{"compound": "amorphous InGaZnO4", "system": "O atom (bonded to 2 In and 1 Ga; 3.09 Å from the defect) at interstitial H (charge -1; as H on metal; nearest metals Ga at 1.6 Å, Zn at 1.8 Å, Zn at 2.9 Å, Zn at 3.2 Å and Zn at 3.3 Å)", "method": "HSE06 on r²SCAN geometries", "remark": "such values missed their lab check; a learned potential made the glass; the structure isn't a minimum in HSE06; usually not the lowest form at this charge", "quadrupole coupling C_Q of ¹⁷O [MHz]": 6.34}
{"compound": "conversion of the ring substituent C(CH3)2 to C(CH2)(CH3) in adsorbed cyclo[C(C(CH3)2)CHCHC(CH3)(O)CHCH], with release of H* onto Ru(10-11)", "method": "harmonic transition-state theory on RPBE//rev-vdW-DF2", "log10 of the forward rate constant in s⁻¹ (200 °C)": 9.1, "log10 of the forward rate constant in s⁻¹ (300 °C)": 9.8, "log10 of the forward rate constant in s⁻¹ (400 °C)": 10.3, "log10 of the backward rate constant in s⁻¹ (300 °C, per site at unit coverages)": 5.5}
{"compound": "Si(100)-(2×1), with one H on each dimer atom", "system": "reaction Si-H* + Hf(OMe)4 → Si-Hf(OMe)3* + MeOH (ligand exchange on a hydrogen-ended surface), 1.18 nm² cell", "method": "RPBE//r²SCAN+rVV10", "remark": "not checked against measurements", "activation barrier (from the adsorbed state) [eV]": 1.08, "transition-state energy (relative to the separated reactants) [eV]": 1.64, "reverse barrier (from the adsorbed products) [eV]": 0.60, "overall barrier (largest rise from any state to a later one, desorption included) [eV]": 1.64}
{"compound": "[1-210](20-21) STGB of hcp Os", "method": "GGA-PBEsol", "remark": "the same calculation in r2SCAN missed its lab check", "grain boundary energy [J/m²]": 1.322}
{"compound": "Pt_3 cluster on monolayer WSe2", "system": "unreacted with the surface", "method": "r²SCAN+rVV10", "remark": "this method missed its lab check", "energy of the heaped or upright form less the flat-lying form [eV]": -0.69}
{"compound": "(101)-oriented α-cristobalite SiO2 with a single-silanol surface concentration of 4.9 × 10¹⁴ cm⁻²", "system": "C atom (in C6H14O3V; bonded to H, O and 2 C; one of 2 alike) of the adsorbed product of the step O-H* + VO(OiPr)3 → O-VO(OiPr)2* + iPrOH, coverage 0.61 per nm²", "method": "r²SCAN ΔSCF on r²SCAN+rVV10 geometries", "remark": "its lab check passed, but had no case like this; the product may have lower forms", "core-level C 1s binding energy (from the vacuum level of the adsorbate-free surface, calibrated to one measured line) [eV]": 292.18}
{"compound": "bixbyite In2O3", "system": "Al-on-In substitution (AlIn), on the In site with 6 O neighbours at a mean 2.19 Å, net spin 1 μB at charge +1 and 0 μB at charge 0, in a metastable form at charge 0", "method": "HSE", "mass-weighted displacement ΔQ between the charge states (+1/0) [amu^½ Å]": 2.51, "largest displacement of an atom between the charge states (+1/0) [Å]": 0.23}
{"compound": "surface reaction CH2CH_ads → C2H2_ads + H_ads on NiSi(010) terminated by both Ni and Si atoms (axis convention b < a < c)", "method": "r²SCAN+rVV10//rev-vdW-DF2", "remark": "not checked against measurements", "reaction energy (each species adsorbed separately) [eV]": -0.13}